{"compound": "V_O+F near the a-Al2O3/SnO(001) interface", "system": "1.1 angstroms inside the Al2O3 (amorphous) from interface 1", "method": "TASK", "remark": "one site in one model; includes a wider rearrangement of the stack; the same calculation in HSE06 missed its lab check", "Fermi level position above the SnO VBM where the stable charge state changes between +1 and -1 [eV]": 0.14}